Simulation summary

## In3GaO6 (R3)
SCAN results
remark: doubtful: it includes the strain energy of another functional's geometry
E_mix (ref. In₂O₃ and Ga₂O₃, both R-3c): 21.61 meV/atom

## rhombohedral InGa₃O₆ (R3, rhombohedral)
PBEsol results
E_mix (ref. In₂O₃ and Ga₂O₃, both R-3c): 21.35 meV/atom